- trigonal In₂NTi₂ [P3̄m1]: r2SCAN+rVV10 formation energy -0.88 eV per atom
- monoclinic AlGa₁₅H₁₆O₃₂ [P2]: r2SCAN formation energy -1.75 eV per atom
- hexagonal AcAuZn [P6₃/mmc]: r2SCAN formation energy -0.71 eV per atom
- rhombohedral HfN₂U [R3̄m]: r2SCAN formation energy -1.79 eV per atom